orthorhombic MgZnAs4 (F222)
functional: DD-r²SCANH with spin-orbit coupling
Eg^dir − Eg (DD-r2SCANH): 0.00 eV

Rb2TeO4 (Fd-3m)
functional: r2SCAN meta-GGA
volume per atom: 20.1 Å3/atom

hexagonal CsZnSb (P-6m2)
functional: HSE06 hybrid DFT
calculated direct gap Eg^dir: 1.29 eV
calculated Eg^SOC: 0.98 eV

trigonal MgAs2O6 (P-31m)
functional: DD-r²SCANH with spin-orbit coupling
Eg^dir − Eg (DD-r2SCANH): 0.12 eV

trigonal Mo2Se3S (P3m1)
functional: r²SCAN+rVV10
formation energy from the elements: -0.81 eV atom⁻¹

WSiSe4 (Pca21)
functional: G0W0@r²SCAN (with r²SCAN's spin-orbit coupling added)
calculated G0W0+SOC direct band gap: 1.78 eV
calculated difference between the direct and fundamental band gaps (G0W0+SOC): 0.00 eV

LiBaSb (Pnma)
functional: HSE06+D3
formation energy from the elements: -1.17 eV atom⁻¹

tetragonal CsRuCuAs2 (I-4m2)
functional: r2SCAN meta-GGA
root-mean-square band velocity at EF: 5.38 10⁵ m/s
intermediate-to-minimum plasma frequency ratio: 7.1